First-principles data

tetragonal Cr1 O6 Sr2 Ta1 in I4/m, neutral strontium monovacancy (VSr), 30-atom supercell by r²SCAN (remark: not the ground state) => mean outward shift of the defect site's first shell of neighbours 0.054 Å, largest shift of a host atom 0.266 Å
NbWIr2 in Pmmm, neutral Ir-on-W antisite, 32-atom cell by r²SCAN => mean outward shift of the defect site's first shell of neighbours -0.015 Å, largest shift of a host atom 0.039 Å
cubic Ga2 La1 Sc1 in Fm3̄m, neutral antisite scandium on the lanthanum sublattice (ScLa), 32-atom supercell by r²SCAN => mean outward shift of the defect site's first shell of neighbours -0.181 Å, largest shift of a host atom 0.181 Å
tetragonal Ag1 Pd2 Sc1 in P4/mmm, neutral antisite palladium on the silver sublattice (PdAg), 32-atom supercell by r²SCAN => mean outward shift of the defect site's first shell of neighbours -0.024 Å, largest shift of a host atom 0.080 Å